compound  symmetry  system  method  remark  result
HgZnSe2  R3m  -  PET-OMat-S (machine-learned potential)  -  volume 27.1 A^3/atom
InAl5  Pmmm  -  MS-B86bl  -  volume 18.1 A^3/atom
post-perovskite calcium stannate  -  -  rigid-ion Morse (force field)  -  ΔE (vs. R-3 phase) -9.96 meV/atom
V5Pt  C2/m  -  r²SCAN  -  lowest Γ-point phonon frequency excluding acoustic modes (imaginary reported as negative) 144.2 cm-1
tetragonal zircon BiVO4  I41/amd  +2.25% biaxial strain in the (001) plane  r²SCAN  -  calculated energy band gap 3.07 eV
Cu4Si  Cmmm  -  PBEsol  -  lowest Γ-point phonon frequency excluding acoustic modes (imaginary reported as negative) 77.94 cm-1
K2MgGeTe4  I-42m  -  HISS  -  calculated energy band gap 1.77 eV
NaLiCd3O4  Cm  -  MACE-MPA-0 (machine-learned potential)  -  formation energy -1.32 eV/atom
Hf3Zn2In  P4/mmm  under uniaxial strain of +1% in the [001] direction  PET-OMat-S (machine-learned potential)  without LO-TO splitting  top zone-centre optical mode 176 cm-1
Cs2ZnF5  P4/mmm  under biaxial strain of -2% in the (001) plane  PBEsol  -  volume 20.4 A^3/atom
Ti3Cu3SiGe2  P-62m  -  PBEsol  -  electrical resistivity at 300 K 101.7 uOhm cm
PdAuZn  Cm  under biaxial strain of -2.25% in the (001) plane  HSE06  -  volume 15.2 A^3/atom